Computed values

V at the Σ5 symmetric tilt grain boundary on the (310) plane with [001] tilt axis in fcc Cu, solute on the Cu site 2.7 Å away from the interface plane, boundary area of 0.81 nm² per solute atom by DFT (r2SCAN) (remark: this method missed its lab check) → energy of the segregated solute minus that of the solute on a substitutional site in bulk Cu -0.05 eV